Calculated properties

r2SCAN+rVV10 predicts that the (0001) face of 1T-HfTe$_{2}$ in P$\bar{3}$m1 has a WF of 4.89 eV.